Calculations on P on Si's site in HfSiO4 (I41/amd) (charge -1, Cs symmetry) with HSE06 at r²SCAN's lattice yield a mean distance from P to 3 O neighbours (for the defect's P) of 1.578 Å.